Computed values

| formula | space group | theory | net moment [μB per atom] |
|---|---|---|---|
| iron mercury oxide (FeHgO) | C2/m | DFT-LDA | 0.91 |